First-principles data

monoclinic Cd<sub>3</sub>Mg<sub>3</sub>S<sub>2</sub>Se<sub>4</sub> (Cm, no. 8), neutral vacant Mg site (Va<sub>Mg</sub>) (site 2 of 3), 36-atom cell
functional: DFT (r2SCAN)
theoretical largest energy gap near the Fermi level: 1.934 eV
theoretical HOMO-LUMO gap: 0.000 eV